Simulation summary

[DD-RSH-CAM] ordered In0.25Al0.75P in P-43m, Sn_In, an ordered alloy (remark: this charge state isn't settled): distance from the Sn atom to its nearest neighbour, P (charge 0) = 2.50 Å, displacement of the Sn atom from the lattice site (charge 0) = 0.04 Å